Simulation summary

silanol-terminated alpha-quartz SiO2 (0001) surface, 9.7 OH nm⁻², all geminal, etch step (*O)SiF3 + H2O(g) → *OH + SiF3(OH)(g) (H2O breaking the last Si-O back bond; once the site has reacted with 1 HF), 1.44 nm² cell
functional: HSE06-D3(BJ)//r²SCAN+rVV10
remark: r2SCAN+rVV10 missed its lab check on barriers
intrinsic activation energy (relative to the adsorbed reactant): 1.29 eV
E_TS − E_separated reactants: 0.88 eV
reverse barrier height referenced to the adsorbed products: 1.26 eV
max_(i<j) (E_j − E_i) along the reaction path, including desorption: 1.29 eV

amorphous InGaZnO4 of low density (5.53 g/cm³), O atom (neighbours Ga at 1.85 Å (which has 4 O), Zn at 1.96 Å (4 O), In at 2.18 Å (5 O), Ga at 2.34 Å (4 O); 2.41 Å from the defect) at an O vacancy holding one H (charge +1; as H on metal; the missing O was bonded to 1 In, 1 Ga and 2 Zn; nearest metals Ga at 1.9 Å, Zn at 2.0 Å, In at 2.3 Å, Zn at 2.6 Å and Ga at 3.5 Å)
functional: LAK ΔSCF on r²SCAN geometries
remark: not checked against measurements; a learned potential made the glass; without the cell's charged background, about 0.2 eV higher per unit of positive charge
core-electron binding energy shift ΔCEBE of O 1s from the O mean in the defect-free film: 0.09 eV

the gas-phase dissociative ionization e⁻ + C2F3I → CFICF⁺ (rearranged) + F + 2 e⁻, parent molecule: trifluoroiodoethylene
functional: B2GP-PLYP-D3(BJ)//ωB97X-D3(BJ)
remark: this method's mean absolute error is over its lab check's limit
minimum energy thermochemically required for the reaction at 0 K: 14.26 eV

H-transfer step from adsorbed CHCC to the Ru(10-15) surface, CHCC* → CCC* + H*
functional: harmonic transition-state theory on RPBE//rev-vdW-DF2
log10 of the forward rate coefficient in s⁻¹ at 200 °C: 0.3
log10 of the forward rate coefficient in s⁻¹ at 300 °C: 2.6
log10 of the forward rate coefficient in s⁻¹ at 400 °C: 4.2
300 °C reverse rate constant per site at unit coverages, log10(k/s⁻¹): 5.3

S adatom on bcc W(110), one per surface cell, 114 Å² surface cell
functional: LAK + Boltzmann transport
remark: the same calculation in r2SCAN missed its lab check
diffusivity of surface scattering, 1 - p (0 if perfectly specular): 0.172
surface-scattering contribution to the resistivity–thickness product per surface, thick-film limit, averaged over current directions: 2.80 μΩ cm nm
one surface's contribution to (ρ − ρ_0)d in a thick film with current along [001]: 3.33 μΩ cm nm
one surface's contribution to (ρ − ρ_0)d in a thick film with current along [1-10]: 2.28 μΩ cm nm
cross section for diffuse scattering per defect: 16.3 Å²
Δ(ρd) at 1 defect/nm², relative to the clean surface: 2.67 μΩ cm nm

p(2×2)-reconstructed Si(100) slab (initially adsorbate-free, tilted dimers) with F added at a surface density of 8.5 nm⁻², recoil ejection of SiF2 from the surface, kick along the outward normal to the group SiF2 as a whole, which has 2 Si-Si bonds to the surface and whose Si lies 1.49 Å below the highest atom, 1.18 nm² cell at 0 K, one trajectory after a recoil of 5.12 eV
functional: r²SCAN molecular dynamics
remark: may be off, as the trajectory didn't conserve energy well
normal kinetic energy of SiF2 at 543.79 fs: 0.15 eV

4H-SiC, H_i defect
functional: DFT-r2SCAN
H–C nearest-neighbour bond length for charge +1: 1.12 angstrom

gas-phase reaction Mg(NMe2)2 + H2O → Mg(NMe2)(OH) + HNMe2
functional: ωB97M(2)//PBE0-D3(BJ)
remark: not checked against measurements
enthalpy of reaction at 298 K: -68.1 kJ mol⁻¹

CH3CH2CH2CH_ads on iridium (111)
functional: rev-vdW-DF2
remark: this method missed its lab check
reaction energy of formation from gaseous CH4 and gaseous H2: 2.13 eV

monoclinic ZrO2 [P21/c, No. 14], Cu_Zr defect, in the growth that favours it most, with chemical potentials relative to the elements of -0.47 eV for Cu and -9.04 eV for Zr
functional: r²SCAN with HSE06 band edges
remark: not checked against measurements
defect formation energy at the valence band maximum (q = -3): 10.41 eV
E_form (E_F at midgap): 1.23 eV

amorphous In2O3, O atom (bonded to 4 In at 2.15 to 2.23 Å), defect-free, quenched sample 4
functional: DFT-r2SCAN
remark: such values missed their lab check; a learned potential made the glass
oxygen-17 quadrupolar coupling C_Q: -2.79 MHz
EFG asymmetry parameter η: 0.69

β-Si3N4 [P63/m, No. 176], (Va_N + Mg_Si) complex, on the N site with 3 Si neighbours at a mean 1.74 Å, net spin 1 μB at charge -2 and 0 μB at charge -3
functional: HSE06 + one-dimensional multiphonon theory
remark: the pair isn't bound at some charges; other routes probably dominate; the repulsion is overstated; such values missed their lab check badly, and real capture can be far faster
electron capture cross-section σ_n at 300 K via direct multiphonon emission, defect charge q = -2 before capture: 2.5e-22 cm²
electron capture cross-section σ_n at 150 K via direct multiphonon emission, defect charge q = -2 before capture: 7.9e-24 cm²
electron capture cross-section σ_n at 450 K via direct multiphonon emission, defect charge q = -2 before capture: 1.2e-21 cm²
C_n (300 K, direct multiphonon capture, defect charge q = -2 before capture): 3.4e-15 cm³/s
local Arrhenius activation energy of the electron-capture cross-section σ_n at about 300 K, trap charge -2 before capture: 0.11 eV